DFT results

Within r2SCAN, η-Ta2N3 (Pnma) is found to have a real relative permittivity (n² − k²) at 633 nm of 11 and an Im(ε) at 633 nm of 7.0.
La4Sb2AsSe (P2/m) was studied in r2SCAN+rVV10, where its real relative permittivity (n² − k²) at 633 nm equals 8.6 and its Im(ε) at 633 nm equals 7.8.
Cu2Au4ZnIn (R-3m) was studied in r2SCAN, where its real relative permittivity (n² − k²) at 633 nm equals -12 and its Im(ε) at 633 nm equals 4.3.
MoCrMn4 (F-43m) was studied in r2SCAN, where its real relative permittivity (n² − k²) at 633 nm equals 4.9 and its Im(ε) at 633 nm equals 28.
Rh4B3 (R-3m) was studied in r2SCAN, where its real relative permittivity (n² − k²) at 633 nm equals 2.3 and its Im(ε) at 633 nm equals 18.
Y3Mg3NiPt2 (P-62m) was studied in r2SCAN, where its real relative permittivity (n² − k²) at 633 nm equals -0.16 and its Im(ε) at 633 nm equals 21.
Within r2SCAN+rVV10, Ba3Pd2Sb3 (Cmcm) is found to have a real relative permittivity (n² − k²) at 633 nm of 6.0 and an Im(ε) at 633 nm of 7.6.
CaLa3Zn2 (P4/mmm) was studied in r2SCAN, where its real relative permittivity (n² − k²) at 633 nm equals -9.0 and its Im(ε) at 633 nm equals 16.
Within r2SCAN, SrIrCu2 (R-3m) is found to have a real relative permittivity (n² − k²) at 633 nm of 2.2 and an Im(ε) at 633 nm of 16.
LaCu9Al2 (I41/amd) was studied in r2SCAN, where its real relative permittivity (n² − k²) at 633 nm equals -11 and its Im(ε) at 633 nm equals 9.4.
MgHfZnIn (Pmmm) was studied in r2SCAN, where its real relative permittivity (n² − k²) at 633 nm equals 3.7 and its Im(ε) at 633 nm equals 20.
Within r2SCAN, CaPd3 (Pm-3m) is found to have a real relative permittivity (n² − k²) at 633 nm of -0.86 and an Im(ε) at 633 nm of 14.
RbCu4P2 (R-3m) was studied in r2SCAN, where its real relative permittivity (n² − k²) at 633 nm equals 9.2 and its Im(ε) at 633 nm equals 6.7.
Within r2SCAN, TiVMoCo (F-43m) is found to have a real relative permittivity (n² − k²) at 633 nm of -0.16 and an Im(ε) at 633 nm of 52.
ScPt2Ga2 (P21/m) was studied in r2SCAN, where its real relative permittivity (n² − k²) at 633 nm equals 5.8 and its Im(ε) at 633 nm equals 17.
Within r2SCAN, Ba3AgAl4 (Pmmn) is found to have a real relative permittivity (n² − k²) at 633 nm of 0.62 and an Im(ε) at 633 nm of 17.
Within r2SCAN, Ba2PdSn6 (P-3m1) is found to have a real relative permittivity (n² − k²) at 633 nm of -3.5 and an Im(ε) at 633 nm of 21.
Within r2SCAN, Hf4CTe5 (C2/m) is found to have a real relative permittivity (n² − k²) at 633 nm of 9.0 and an Im(ε) at 633 nm of 7.8.
YZn2Sn2 (Cmcm) was studied in r2SCAN, where its real relative permittivity (n² − k²) at 633 nm equals -4.4 and its Im(ε) at 633 nm equals 29.
Within r2SCAN, Ca2Cu2Ge (C2/c) is found to have a real relative permittivity (n² − k²) at 633 nm of -4.9 and an Im(ε) at 633 nm of 19.
Within r2SCAN, BaCoIrP2 (I-4m2) is found to have a real relative permittivity (n² − k²) at 633 nm of -0.08 and an Im(ε) at 633 nm of 12.
PtZnGe (P4/nmm) was studied in r2SCAN, where its real relative permittivity (n² − k²) at 633 nm equals -6.6 and its Im(ε) at 633 nm equals 15.
Within r2SCAN, Pd3GeBi2 (Cmc21) is found to have a real relative permittivity (n² − k²) at 633 nm of -7.2 and an Im(ε) at 633 nm of 24.
LaRh2IrAl4 (R-3m) was studied in r2SCAN, where its real relative permittivity (n² − k²) at 633 nm equals 2.8 and its Im(ε) at 633 nm equals 12.